layered hexagonal (held flat) Al0.67Sc0.33N with Zn on 8.33% of the cation sites and Si on 8.33% of the cation sites, stress-free, one quasi-random Al24Sc16Si4Zn4N48 cell / r²SCAN (remark: not checked against measurements) / energy relative to the wurtzite phase 125.1 meV per formula unit
beryllium and zirconium co-doped zinc blende AlN, 12.5 at.% Be and 12.5 at.% Zr on the cation sublattice, relaxed lattice parameters and positions (zero stress), one Al36Be6Zr6N48 SQS, no configurational averaging / r2SCAN+rVV10 (remark: not checked against measurements) / energy relative to the wurtzite phase 45.4 meV per formula unit
rock salt AlN with Mg on 12.5% of the cation sites and W on 4.17% of the cation sites, stress-free, one quasi-random Al40Mg6W2N48 cell / HSE06 on r2SCAN+rVV10 geometries (remark: the same calculation in r2SCAN+rVV10 missed its lab check) / energy relative to the wurtzite phase 176.3 meV per formula unit
lithium and titanium co-doped zinc blende GaN, 2.08 at.% Li and 4.17 at.% Ti on the cation sublattice, relaxed lattice parameters and positions (zero stress), one Ga45Ti2LiN48 SQS, no configurational averaging / GGA-PBEsol (remark: not checked against measurements) / energy relative to the wurtzite phase 19.2 meV per formula unit
magnesium and tungsten co-doped zinc blende AlN, 37.5 at.% Mg and 12.5 at.% W on the cation sublattice, relaxed lattice parameters and positions (zero stress), one Al24Mg18W6N48 SQS, no configurational averaging / r2SCAN+rVV10 (remark: not checked against measurements) / energy relative to the wurtzite phase 3.1 meV per formula unit
gallium and yttrium co-doped zinc blende AlN, 12.5 at.% Ga and 12.5 at.% Y on the cation sublattice, relaxed lattice parameters and positions (zero stress), one Al36Ga6Y6N48 SQS, no configurational averaging / DFT-LDA (remark: not checked against measurements) / energy relative to the wurtzite phase 44.3 meV per formula unit
Al0.67Sc0.33N, layered hexagonal, buckling suppressed by constraint, cation-site dopants Ca (8.33%) and Si (8.33%), relaxed lattice parameters and positions (zero stress), one Al24Sc16Si4Ca4N48 SQS, no configurational averaging / GGA-PBEsol (remark: not checked against measurements) / energy relative to the wurtzite phase 75.9 meV per formula unit
zinc blende ZnS with Ca on 8.33% of the cation sites, stress-free, one quasi-random Zn44Ca4S48 cell / GGA-PBEsol (remark: not checked against measurements) / energy relative to the wurtzite phase -1.5 meV per formula unit